Simulation summary

crystal & system & functional & remark & result \\
\hline
α-cristobalite SiO2(101) with 4.9 single silanols per nm² & C atom (in C7H13N2Zr; bonded to 3 H and N; one of 2 alike) of the adsorbed product of the step O-Zr(C5H5)(NMe2)2* + NH3 → O-Zr(C5H5)(NH2)(NMe2)* + HNMe2 (earlier: ZrCp(NMe2)3 binds at O-H and loses NMe2 as HNMe2), coverage 0.61 per nm² & r2SCAN ΔSCF on r2SCAN+rVV10 geometries & its lab check passed, but had no case like this; the product may have lower forms & binding energy Eb of the carbon 1s level with respect to the vacuum level of the surface without adsorbates (calibrated to one measured line) 291.28 eV \\
clean RuAl(110) surface & C atom (in C11H22HfN3; bonded to H and 2 C) of reacted HfCp(NMe2)3 (split into C11H22HfN3 (on Al and Ru) and H (on Ru)), adsorbed at an areal density of 1.00/nm² & RPBE ΔSCF on r2SCAN+rVV10 geometries & its lab check passed, but had no case like this; other products may be lower & BE(C 1s) relative to the Fermi edge with single-line experimental calibration 283.76 eV \\
clean Mo(110) surface & C atom (in C4H9S; bonded to 2 H, C and S) of reacted BuSH (split into C4H9S (on Mo) and H (on Mo)), adsorbed at an areal density of 0.89/nm² & RPBE ΔSCF on r2SCAN+rVV10 geometries & its lab check passed, but had no case like this; other products may be lower & BE(C 1s) relative to the Fermi edge with single-line experimental calibration 284.81 eV \\
bare GaAs(110) & C atom (in C2H6N; bonded to 3 H and N; one of 2 alike) of the adsorbed product of the step SiMe3(NMe2) → SiMe3* + NMe2*, coverage 0.74 per nm² & PBEsol ΔSCF on r2SCAN+rVV10 geometries & its lab check passed, but had no case like this; the product may have lower forms & binding energy Eb of the carbon 1s level with respect to the vacuum level of the surface without adsorbates (calibrated to one measured line) 289.72 eV \\
clean TiN(100) surface & C atom (bonded to 3 H and Al; one of 2 alike) of intact adsorbed AlMe2(OiPr), adsorbed at an areal density of 0.86/nm² & PBEsol ΔSCF on r2SCAN+rVV10 geometries & its lab check passed, but had no case like this; the hole is probably overscreened in this small cell & BE(C 1s) relative to the Fermi edge with single-line experimental calibration 284.54 eV \\
Si(100)-(2×1), with one Cl on each dimer atom & C atom (in C3H6O; bonded to 3 H and C; one of 2 alike) of reacted acetone (inserted into a surface Si-Si bond), coverage 0.85 per nm² & r2SCAN ΔSCF on r2SCAN+rVV10 geometries & other products may be lower & binding energy Eb of the carbon 1s level with respect to the vacuum level of the surface without adsorbates (calibrated to one measured line) 289.75 eV \\
(-111)-oriented monoclinic HfO2 after surface hydroxylation (2.3 × 10¹⁴ terminal and 2.3 × 10¹⁴ bridging OH groups/cm²) & C atom (in C8H13HfO; bonded to 3 C and Hf) of the adsorbed product of the step O-H* + Hf(MeCp)2Me(OMe) → O-Hf(MeCp)Me(OMe)* + MeCpH, adsorbed at an areal density of 0.76/nm² & PBEsol ΔSCF on r2SCAN+rVV10 geometries & its lab check passed, but had no case like this; the product may have lower forms & binding energy Eb of the carbon 1s level with respect to the vacuum level of the surface without adsorbates (calibrated to one measured line) 289.89 eV \\
clean Cu(111) surface & C atom (in C5CrO5; bonded to O and Cr) of reacted Cr(CO)6 (split into C5CrO5 (on Cu) and CO (on Cu)), adsorbed at an areal density of 1.14/nm² & PBEsol ΔSCF on r2SCAN+rVV10 geometries & its lab check passed, but had no case like this; other products may be lower; a charge-transfer final state, so the main line may lie higher & BE(C 1s) relative to the Fermi edge with single-line experimental calibration 286.10 eV \\
clean Ru(0001) surface & C atom (bonded to 3 H and C) of intact adsorbed BuOH, adsorbed at an areal density of 0.99/nm² & PBEsol ΔSCF on r2SCAN+rVV10 geometries & its lab check passed, but had no case like this & BE(C 1s) relative to the Fermi edge with single-line experimental calibration 284.30 eV \\
clean C54-TiSi2(001) & C atom (bonded to 2 H and 2 C) of intact adsorbed EtCOOH, adsorbed at an areal density of 0.64/nm² & RPBE ΔSCF on r2SCAN+rVV10 geometries & its lab check passed, but had no case like this; the thin slab distorts; the surface is metastable, as it has a lower form; a bond of the surface opens & BE(C 1s) relative to the Fermi edge with single-line experimental calibration 285.68 eV \\
Ir(111) with a quarter monolayer of O adsorbed at fcc hollows in a (2×2) pattern & C atom (in CH3Al; bonded to 3 H and Al) of reacted AlHMe2 (split into CH3Al (on Ir and O), H (on Ir) and CH3 (on O)), adsorbed at an areal density of 0.98/nm² & PBEsol ΔSCF on r2SCAN+rVV10 geometries & its lab check passed, but had no case like this; other products may be lower & BE(C 1s) relative to the Fermi edge with single-line experimental calibration 283.15 eV \\
clean Rh(111) surface & C atom (in C2H6N; bonded to 3 H and N; one of 2 alike) of reacted Ta(NMe2)5 (split into C8H24N4Ta (on Rh) and C2H6N (on Rh)), adsorbed at an areal density of 1.01/nm² & RPBE ΔSCF on r2SCAN+rVV10 geometries & its lab check passed, but had no case like this; other products may be lower & BE(C 1s) relative to the Fermi edge with single-line experimental calibration 285.19 eV \\
amorphous Al2O3 surface at a coverage of 7.2 OH per nm² & C atom (bonded to H and 2 C; one of 3 alike) of intact adsorbed pyridine, adsorbed at an areal density of 0.90/nm² & HSE06 ΔSCF on r2SCAN+rVV10 geometries & one small patch, and a learned potential made the glass; the surface is metastable, as it has a lower form & binding energy Eb of the carbon 1s level with respect to the vacuum level of the surface without adsorbates (calibrated to one measured line) 291.10 eV \\
gaseous tris(acetylacetonato)iridium (Ir(acac)3) & C atom (bonded to 3 H and C; one of 6 alike), isolated molecular species & HSE06 ΔSCF on r2SCAN+rVV10 geometries & its lab check passed, but lacked some of these elements & vacuum-referenced C 1s core-level binding energy calibrated against one experimental peak 290.42 eV; C 1s chemical shift referenced to the carbon atom bonded to 4 H in the free CH4 molecule -0.42 eV \\
adsorbate-free (111) surface of CoSi2 with Si/Co/Si as its top three atomic layers & C atom (bonded to 3 H and C; C-C 1.53 Å; one of 2 alike) of intact adsorbed AlEt3, adsorbed at an areal density of 0.91/nm² & PBEsol ΔSCF on r2SCAN+rVV10 geometries & its lab check passed, but had no case like this; at best metastable, as a reacted form is lower & BE(C 1s) relative to the Fermi edge with single-line experimental calibration 283.99 eV \\
gaseous dicarbonyl(cyclopentadienyl)cobalt (CoCp(CO)2) & C atom (bonded to H, 2 C and Co; one of 5 alike), isolated molecular species & HSE06 ΔSCF on r2SCAN+rVV10 geometries & - & vacuum-referenced C 1s core-level binding energy calibrated against one experimental peak 290.86 eV; C 1s chemical shift referenced to the carbon atom bonded to 4 H in the free CH4 molecule 0.02 eV \\